LDA run on Ir3Ni (space group I4/mmm), (100) surface, 5.6 Å film finished: DOS within ~0.2 eV of EF = 1.486 states/eV per atom
LDA run on Nb4Ta (space group #87) finished: DOS within ~0.2 eV of EF = 1.499 states/eV per atom